DFT results

monoclinic hafnium dioxide, substitutional Ca impurity at the Hf site adjacent to an interstitial Cu atom (Ca_Hf–Cu_i), charge +2, spin 1/2, about C1 symmetry, nucleus: Cu with 4 O at 1.80 to 1.83 Å, 1 Ca at 2.56 Å and 1 Hf at 2.60 Å, part of the defect, 3.86 Å from the atom with the most spin by r2SCAN on HSE06 geometries (remark: not checked against measurements) => C_Q(⁶³Cu) 49.9 MHz
zinc(II) oxide, substitutional Cu impurity at the Zn site adjacent to the O vacancy (Cu_Zn–V_O), charge 0, spin 1/2, about Cs symmetry, nucleus: Cu with 3 O at 1.91 to 1.95 Å, part of the defect and with the most spin by DFT-HSE06 (remark: not checked against measurements; this charge is never the stable one; the sign means little, as η is near 1) => C_Q(⁶³Cu) 114 MHz, quadrupolar asymmetry parameter η_Q 0.95